First-principles data

formula & space group & system & theory & remark & result \\
\hline
Pd$_{2}$Ca$_{3}$As$_{4}$ & C2/m & neutral Ca-on-Pd antisite (Ca$_{\mathrm{Pd}}$), 36-atom host supercell & r2SCAN & - & density of states within about 0.4 eV of the Fermi level 0.256 states/eV per atom \\
CuCo2Te4 & I41/amd & neutral Cu interstitial, 28-atom cell & rev-vdW-DF2 & - & density of states within about 0.4 eV of the Fermi level 0.462 states/eV per atom \\
Pt$_{9}$TaHf$_{2}$ & P4/mmm & neutral missing Pt atom (v$_{\mathrm{Pt}}$) (site 2 of 4), 24-atom host supercell & vdW-DF & - & density of states within about 0.4 eV of the Fermi level 0.633 states/eV per atom \\
Hf5ZrRu6 & Cmmm & neutral Hf vacancy (site 1 of 3), 36-atom cell & HSE06 & - & density of states within about 0.4 eV of the Fermi level 0.207 states/eV per atom \\
Sr3Cu3Zn8 & Immm & - & LDA & - & density of states within about 0.4 eV of the Fermi level 0.455 states/eV per atom \\
W$_{3}$NbS$_{6}$Se$_{2}$ & P3m1 & substitutional Cl on the Se site (Cl$_{\mathrm{Se}}$) (site 2 of 2), substitution level 1/8 & GFN1-xTB (tight binding) & - & density of states within about 0.4 eV of the Fermi level 0.278 states/eV per atom \\
NiPtCu$_{5}$W & I4mm & - & r2SCAN & - & density of states within about 0.4 eV of the Fermi level 0.751 states/eV per atom \\
V$_{3}$Zr$_{3}$C & Fd$\bar{3}$m & substitutional Sn on the vanadium site (Sn$_{\mathrm{V}}$) (site 2 of 2), substitution level 1/12 & GAM & - & density of states within about 0.4 eV of the Fermi level 1.356 states/eV per atom \\
TaYGe & I4/mmm & - & r2SCAN & - & density of states within about 0.4 eV of the Fermi level 0.809 states/eV per atom \\
Al$_{2}$Au$_{4}$ScMg & R$\bar{3}$m & - & r2SCAN+rVV10 & - & density of states within about 0.4 eV of the Fermi level 0.372 states/eV per atom \\
V$_{9}$Te$_{8}$ & P1 & - & LDA & doubtful: the cells may differ in a second way, such as a distortion that only some of them made, so their differences needn't come from the stated change & density of states within about 0.4 eV of the Fermi level 0.739 states/eV per atom \\
Hf$_{4}$SiP & P4/mcc & substitutional vanadium on the Hf site, substitution level 1/16 & v2-sregTM & - & density of states within about 0.4 eV of the Fermi level 0.447 states/eV per atom \\
CuCaF$_{5}$ & C2/c & substitutional Sc on the Ca site (Sc$_{\mathrm{Ca}}$), substitution level 1/4 & PBEsol & not the ground state; doubtful: the moment doesn't fit the electron count, so bands are partly filled on this k-mesh & density of states within about 0.4 eV of the Fermi level 0.229 states/eV per atom; spin polarisation near the Fermi level 11.82 %; net spin moment of the cell 6.262 μB; largest spin moment on one atom 1.005 μB \\
Zn$_{4}$NiRh$_{3}$ & P4/mmm & - & HSE06 & - & density of states within about 0.4 eV of the Fermi level 0.322 states/eV per atom \\
Ti$_{3}$Si & Cmcm & substitutional Ga on the Si site (Ga$_{\mathrm{Si}}$), substitution level 1/8 & r2SCAN+rVV10 & - & density of states within about 0.4 eV of the Fermi level 0.889 states/eV per atom \\
CuCo & P3m1 & substitutional Fe on the Co site (Fe$_{\mathrm{Co}}$) (site 4 of 4), 6.25% Fe doping & r2SCAN & - & density of states within about 0.4 eV of the Fermi level 0.551 states/eV per atom; spin polarisation near the Fermi level -48.10 %; net spin moment of the cell 28.68 μB; largest spin moment on one atom 2.818 μB \\
Ni$_{3}$PtFe$_{4}$ & P4/mmm & substitutional Mn on the Ni site (Mn$_{\mathrm{Ni}}$) (site 1 of 3), substitution level 1/12 & PBEsol & doubtful & density of states within about 0.4 eV of the Fermi level 0.880 states/eV per atom; spin polarisation near the Fermi level -17.85 %; net spin moment of the cell 46.22 μB; largest spin moment on one atom 2.677 μB \\
Ni$_{2}$Pt$_{3}$Co & C2/m & neutral missing Ni atom (v$_{\mathrm{Ni}}$) (site 3 of 3), 36-atom host supercell & PBEsol & - & density of states within about 0.4 eV of the Fermi level 1.323 states/eV per atom; spin polarisation near the Fermi level -34.76 %; largest spin moment on one atom 1.997 μB \\
NbTi$_{3}$C$_{2}$N$_{2}$ & R3m & - & HSE06 & - & density of states within about 0.4 eV of the Fermi level 0.284 states/eV per atom \\
Y2Ru3RhSi4 & P-4m2 & - & r2SCAN+SOC & - & density of states within about 0.4 eV of the Fermi level 0.410 states/eV per atom \\
Zn$_{3}$AuMg$_{4}$ & R$\bar{3}$m & substitutional Pt on the Au site (Pt$_{\mathrm{Au}}$), substitution level 1/4 & PBEsol & - & density of states within about 0.4 eV of the Fermi level 0.304 states/eV per atom \\
hcp Au & P6$_{3}$/mmc & - & OFR2 & doubtful & density of states within about 0.4 eV of the Fermi level 0.319 states/eV per atom \\
Ti3C2Si & P63/mmc & Lu substituting for Ti (6-fold site), 1 in 24 & optB88-vdW & - & density of states within about 0.4 eV of the Fermi level 0.302 states/eV per atom \\
Rh$_{2}$Pt$_{2}$Ca$_{3}$Ge$_{4}$ & C2/m & substitutional Sn on the Ge site (Sn$_{\mathrm{Ge}}$) (3-fold site), substitution level 1/12 & AM05 & - & density of states within about 0.4 eV of the Fermi level 0.408 states/eV per atom \\